First-principles data

With r²SCAN, we obtain for AuTe4TlZn2 (space group I-42m) a formation energy of -0.32 eV/atom. Calculations on LuOSe (space group C2/m) with HSE yield a computed least direct gap of 2.22 eV. Calculations on the (0001) facet of IrO12Y6 (space group R-3) with r²SCAN yield a surface energy of 0.91 J/m2. Calculations on ordered W0.75Mo0.25S2 (space group P-6m2) with HSE06, on the structure from r2SCAN+rVV10, of the electrons alone, at long wavelengths yield a birefringence in HSE06 of 1.341 and a refractive index in HSE06 of 3.244. Calculations on IrRhSe3 (space group R-3) (wavelength: 850, thickness: 800, diameter: 10, bias: 2.8, gap: HSE06, bands: hse06) with AMSET (on HSE06's bands) yield a mobility of electrons in the photodiode of 270.6 cm²/(V s) and a mobility of holes in the photodiode of 1444.3 cm²/(V s). Calculations on Mo4ReSi3 (space group I4/mcm) with r²SCAN yield a formation energy of -0.36 eV/atom. With r²SCAN, we obtain for ScZr2N3F2 (space group Cmcm) a volume of 14.8 Å³/atom. With GGA-PBEsol, we obtain for Ca3N8NaZr4 (space group R-3m) a net magnetic moment of 0.00 μB/atom. Calculations on CdCu2GeO4 (space group Pmn21) with HSE yield a volume of 12.9 Å³/atom. Calculations on MoPt2 (space group Immm) with GGA-PBEsol yield a resistivity at 300 K of a square wire 8 nm wide of 13.4 μΩ cm. Calculations on O7P2Sn (space group P63/m) with r²SCAN yield a mean electron effective mass of 0.61 m_e. Calculations on CsI2In (space group Pnma) with r2SCAN+rVV10 yield a density of 4.50 g/cm³, an energy above competing phases of 8 meV/atom and a cohesive energy of 2.74 eV/atom. Calculations on LuNaO2 (space group R-3m) with r²SCAN yield a bulk modulus of 98 GPa. Calculations on MoNaO2 (space group R-3m) (temperature: 300) with Boltzmann equation in PET-OMat, on a structure that the potential relaxed and DFT didn't (remark: without scattering by spins) yield a lattice thermal conductivity along b at 300 K by the Boltzmann equation in a learned potential of 19.54 W/(m K) and a lattice thermal conductivity along c at 300 K by the Boltzmann equation in a learned potential of 4.81 W/(m K). With r²SCAN, we obtain for LiO2 (space group Cmc21) a density of 2.46 g/cm³, an energy above competing phases of 78 meV/atom, a cohesive energy of 3.37 eV/atom and a states at Fermi level of 0.25 per eV per atom. Measurements on O2W (P21/c) find a density of 11 g/cm³. With HSE, we obtain for O2W (space group P21) a computed least direct gap of 1.36 eV, a density of 11.07 g/cm³ and an energy above competing phases of 6 meV/atom. Calculations on In4AsSe3 (space group Pm-3m) with r2SCAN, with independent particles yield a film's extinction coefficient k at 365 nm of 3.04 and a film's refractive index n at 365 nm of 2.84. Calculations on Zr6SiB11 (space group P-62m) with r²SCAN yield a volume of 10.8 Å³/atom. With r²SCAN, we obtain for HNb11Tc6 (space group I-4m2) a density of 9.36 g/cm³, an energy above competing phases of 32 meV/atom, a cohesive energy of 6.45 eV/atom and a states at Fermi level of 0.45 per eV per atom. With r2SCAN+rVV10, we obtain for C2F6 (space group R-3) a net magnetic moment of 0.00 μB/atom. With r²SCAN, we obtain for YAlS3 (space group Pnma) a shear modulus of 44 GPa and a Young's modulus of 113 GPa. With r²SCAN, we obtain for Ge2Pt3 (space group Cmcm) a net magnetic moment of 0.00 μB/atom. With r²SCAN, we obtain for Ca9Pd (space group R-3) a bulk modulus of 18 GPa. With Boltzmann equation in PET-MAD, on a structure that the potential relaxed and DFT didn't, we obtain for Mg3O12SrTlV3 (space group C2/c) (temperature: 300) a mean lattice thermal conductivity at 300 K by the Boltzmann equation in a learned potential of 1.57 W/(m K), a lattice thermal conductivity in its best direction at 300 K by the Boltzmann equation in a learned potential of 2.00 W/(m K), a lattice thermal conductivity in its worst direction at 300 K by the Boltzmann equation in a learned potential of 1.23 W/(m K), a ratio of the best direction's lattice thermal conductivity to the worst's at 300 K by the Boltzmann equation in a learned potential of 1.63, a mean lattice thermal conductivity with one isotope of each element at 300 K by the Boltzmann equation in a learned potential of 1.58 W/(m K) and a mean width of the phonons, as a share of their frequency, at 300 K by the Boltzmann equation in a learned potential of 3.08 %. Calculations on AgCu2P7Sn (space group P21/m) with r²SCAN yield a volume of 18.4 Å³/atom. Calculations on ZrTaN3 (space group R-3) with HSE06+D3 yield an energy above competing phases of 64 meV/atom. Calculations on LiSrAsO4 (space group P31c) with r²SCAN yield a shear modulus of 38 GPa and a Young's modulus of 96 GPa. In the lab, GeO2 (rutile, P42/mnm) shows a band gap of 4.68 eV. Calculations on GeO2 (space group C2/c) with B3LYP yield a computed band gap of 5.19 eV. With G0W0@r2SCAN, we obtain for F2N3Ru (space group P-1) (start: r²SCAN) a least direct gap by G0W0 from r2SCAN of 4.41 eV and an excess of the least direct gap over the band gap by G0W0 from r2SCAN of 0.00 eV. Calculations on NbO7V2 (space group Pa-3) with Meep, on r2SCAN yield a wire grid's extinction ratio at 193 nm of 15.1 dB and a wire grid's transmittance at 193 nm of 29 %. With r²SCAN, we obtain for RbTe2 (space group I4/mmm) a width of the clear window above the lowest plasmon of 0.18 eV, a width of the hyperbolic range of photon energy of 3.72 eV, a chroma C* of 0.0, a lightness L* of 86, a redness a* of 0.00 and a yellowness b* of 0.0. Calculations on the (110) facet of GeIn2S (space group I-42d) with r²SCAN yield an ionization energy of 5.00 eV.